First-principles data

At the BEEF-vdW level, Ti2FePdSb2 (space group I-42d) (remark: doubtful: it includes the strain energy of another functional's geometry) shows a formation energy of -0.49 eV per atom.